When monoclinic Pt2ZnAu [C2/c] is calculated with r2SCAN meta-GGA, the average nearest-neighbor distance around Zn (CN = 12) is 2.785 Å and the average nearest-neighbor distance around Au (CN = 12) is 2.810 Å.